DFT results

According to r2SCAN meta-GGA, a neutral Si-site vacancy (site 1 of 3) in W2GeSi3 (P2_1/m) (24-atom cell, from the pure elements) has a defect formation energy of 2.35 eV.

At the PBE0 level, a neutral O vacancy (site 2 of 8) in Mg3In2SnO8 (Cm) (28-atom cell) (remark: doubtful) shows a calculated widest gap near the Fermi level of 1.805 eV.

According to HSE06 hybrid DFT, a (11-20)-oriented surface of CoPt2Ni (R-3m) (4.0 Å film) (remark: doubtful) has a work function of 4.46 eV.

According to PET-OMat-S (machine-learned potential), Sc5PBiAs3 (Imm2) has a volume of 21.6 Å³/atom.

According to r2SCAN meta-GGA, a (110)-oriented surface of Pd8Sn (I4/mmm) (11.7 Å film) has a mean distance to the nearest neighbour of 2.761 Å, a distance between the film's outermost nuclei of 9.819 Å and a shortest distance between two atoms of 2.741 Å.

According to HSE06 hybrid DFT, a (11-20)-oriented surface of NaLi4NBr2 (R-3m) (5.7 Å film) has a surface energy of 0.25 J/m2.

According to DFT (PBEsol), a neutral P-site vacancy (site 5 of 5) in Ga5AlNP5 (Pm) (24-atom cell, from the pure elements) has a defect formation energy of 2.98 eV.

According to HSE06 hybrid DFT, Pd2Ni2AgIn5 (P3m1) has a calculated band gap of 0.00 eV.

At the OFR2 level, Sb incorporated on the Ge sublattice in Zr5TaGe4 (P4/m) (1 in 12) shows a density of states within about 0.4 eV of the Fermi level of 0.615 states/eV per atom.

According to DFT (PBEsol), a (10-11)-oriented surface of Rh4Co (R-3m) (4.6 Å film) has a work function of 5.07 eV.

At the MACE-MPA-0 (machine-learned potential) level, Fe incorporated on the Co sublattice (site 2 of 4) in Mn3Co7Pt2 (Pm) (1 in 14) shows a substitution energy of -0.04 eV.

According to r2SCAN meta-GGA, a neutral Ti-on-Ta antisite in Ti6TaAlC4 (P-6m2) (48-atom cell, from the pure elements) has a defect formation energy of -0.13 eV.